Aluminum-site calcium in wurtzite AlN (P63mc) (lowest-energy configuration for each charge state) was studied in DFT-HSE06 (remark: not checked against measurements), where its lowest principal elastic dipole moment at charge 0 (positive sign: defect expands the lattice) equals 13.5 eV, its middle principal value of the elastic dipole tensor P_ij at q = 0 (positive = expands the crystal) equals 17.6 eV and its highest principal component of the elastic dipole tensor, P_max (charge state 0, positive for expansion of the host) equals 17.8 eV. Within LAK + Landauer transport, Ti in fcc Cu (at the Σ3 (112)[1-10] STGB) (Cu-site substitution, solute areal density 1.6 nm⁻²) (remark: the same calculation in r2SCAN missed its lab check on pure metals' clean boundaries; may not be converged) is found to have a segregation-induced change in GB specific resistance of 0.285 fΩ m², an AR of 0.394 fΩ m², a ⟨R⟩, average electron reflection probability of 30.7 % and a specific Landauer conductance (per unit area) of 0.7790 ×10¹⁵ S/m². Within HISS, the vacancy–hydrogen complex (Vac_O–H_i) in InGaZnO4 (P2/m) (ordered cation arrangement, at the O site with 3 In and 1 Zn nearest neighbours, mean distance 2.12 Å, net magnetization 1 μB in charge state +2 and 0 μB in charge state +1, metastable structure in charge state +1) (remark: one charge is never the lowest (negative U); the pair isn't bound at some charges; this method missed its lab check) is found to have an E(2+/+) - E_VBM of 2.93 eV and an E_CBM - E(2+/+) of 1.11 eV. The reaction Ta(NtBu)(NMe2)3 → Ta(NtBu)(NMe2)2* + NMe2* (Ta(NtBu)(NMe2)3 = (tert-butylimido)tris(dimethylamido)tantalum) at a full inhibitor layer of butanethiol (bound by BuSH → C4H9* + S* + ½ H2; 2.7 per nm²) on clean W(110) (in-plane cell area 1.48 nm², pressure of the gas 10 Pa) was studied in transition-state theory on r2SCAN+rVV10 (remark: not checked against measurements; the inhibitors move aside, over an unknown barrier; with estimated vibrations), where its log₁₀ of the Arrhenius prefactor for the surface reaction starting from the adsorbed state, in s⁻¹, at 250 °C equals 9.1 and its log k (base 10, k in s⁻¹) for the surface reaction from the adsorbed state at 250 °C equals -0.8. An ordered monolayer of the phosphonic acid C6H7O3P (R-PO(OH)2 → RPO3H* + H*, R = phenyl, H* on a surface anion) on bare monoclinic ZrO2(-111) (4.51 molecules per nm², 2 per cell) was studied in optB88-vdW on rev-vdW-DF2 geometries (remark: this kind of calculation missed its lab check; such changes were mostly too negative), where its vacuum level shift ΔE_vac on coating, excluding band bending equals -1.27 eV. Within harmonic transition-state theory on r2SCAN+rVV10//rev-vdW-DF2, the reaction Ru(cymene)(chd)* → Ru(cyclo[C(C(CH3)2)CHCHC(CH3)CHCH])(chd)* + H* on Ru(0001) precovered with 5.7 NH per nm² (1.59 nm² cell, chd: 1,3-cyclohexadiene, cymene: p-cymene) (remark: the same calculation in rev-vdW-DF2 missed its lab check on clean surfaces' barriers; the barrier may be too high, as the path starts above the reactants' lowest state; any barrier to entering the layer is left out; may be too fast, as any rise to the separated fragments isn't counted) is found to have a log₁₀ of the reaction probability per gas-surface collision at 300 °C, without blocking by the layer of 0.0. polar orthorhombic (Pca21) HfO2 ((011) film, -3% epitaxial strain) was studied in r2SCAN+rVV10, where its effective coordination number around Hf equals 6.8, its average bond length l_av of Hf equals 2.111 Å, its effective coordination number around O equals 3.4 and its average bond length l_av of O equals 2.110 Å. A Ga atom (bonded to 4 O; 3.77 Å from the defect) (the higher in coupling of 2 such) at an O vacancy holding one H (charge -1; as H on metal; the missing O was bonded to 1 In and 2 Ga; nearest metals Ga at 1.4 Å, In at 1.9 Å, Ga at 2.1 Å, In at 3.4 Å and Ga at 3.5 Å) in amorphous multicomponent oxide with In, Ga and Zn cations in a mole ratio of 1:4:1 was studied in LAK on r2SCAN geometries (remark: such values missed their lab check; a learned potential made the glass; metals trap two of the electrons, and in HSE06 such forms are almost never as stable as charge +1), where its ⁷¹Ga quadrupole coupling C_Q (eQV_zz/h) equals 25.9 MHz. H atom transfer from adsorbed SiH2CH3 to the Si-terminated NiSi2(111) surface, leaving SiHCH3* was studied in optB88-vdW//rev-vdW-DF2 (remark: the same calculation in rev-vdW-DF2 missed its lab check), where its intrinsic activation energy of the surface step, from the adsorbed reactant equals 0.86 eV. Within PBE0-D3(BJ), the gas-phase reaction Ni(CO)3(PF3) → Ni(CO)2(PF3) + CO (remark: this method missed its lab check) is found to have a bond dissociation enthalpy (BDE) at 298 K of 126.0 kJ/mol and a reaction entropy at 298 K and 1 bar of 169 J/(mol K). Within RPBE//rev-vdW-DF2, the reaction Ru(CH3)Cl(CO)3* → RuCl(CO)3* + CH3* on Al-terminated RuAl(100) (remark: this method puts whole depositions too far uphill) is found to have a ΔE_r (each adsorbed species calculated separately) of -0.80 eV. Within LDA on r2SCAN+rVV10 geometries, a short-circuited metal-ferroelectric-metal capacitor of P4mm PbTiO3(001) with SrO-terminated SrRuO3(001) as the metal (ferroelectric thickness 17 cation layers, TiO2 terminal planes, -3% strain along both in-plane axes, cubic perovskite SrRuO3 contacts strained to match the film, ideally abrupt interfaces, one domain) (remark: not checked against measurements; sensitive to spin; carriers spilled into the film in r2SCAN+rVV10, so barriers and fields reflect a pinned band edge, not the interface) is found to have an out-of-plane internal field E_int in the film (positive if parallel to the polarization) of -6.6 MV/cm.